Computed values

compound, space group, method, result
Sc4SiGeS2, P2/m, AM05, volume 18.6 A^3/atom
Cu2CdHfSe4, P1, DFT-PBEsol, ΔEf -0.49 eV atom⁻¹